Fe3PdPtNi (P4mm) / r2SCAN (remark: not the ground state) / volume 13.2 Å³ per atom
AlYSc2O6 (R3) / PBE / mass per unit volume 4.258 g/cm^3 / mean NN distance 2.016 Å / a 5.342 Å / unit-cell parameter c 14.29 Å / mean Y-site bond distance (CN = 6) 2.290 Å